First-principles data

| formula | space group | case | functional | mean atomic volume [A^3/atom] |
|---|---|---|---|---|
| SrPt2Zn2 | I4/mmm | no spin | r2SCAN meta-GGA | 20 |